Computed values

LaPdCu4 (P-6m2)
functional: r²SCAN
mean atoms-in-molecules (AIM) basin volume for La: 20.9 Å³
mean atoms-in-molecules (AIM) basin volume for Pd: 18.2 Å³
mean atoms-in-molecules (AIM) basin volume for Cu: 14.4 Å³